Computed values

orthorhombic ordered AlP0.25As0.75 (No. 25) by PBEsol → bulk modulus 76 GPa
monoclinic ordered Zr0.25Ti0.75O2 (No. 6), +1% [100] uniaxial strain by PET-OMat-S (machine-learned potential) → energy relative to the unstrained cell 0.227 meV/atom, uniaxial stress, positive in tension 0.434 GPa
monoclinic LaTaO4 (No. 13) by BLYP → energy of formation -3.56 eV per atom
orthorhombic NiAl2 (No. 71) by PBEsol → density of states within about 0.2 eV of the Fermi level 0.269 states/eV per atom, mean Fermi velocity 7.737 10⁵ m/s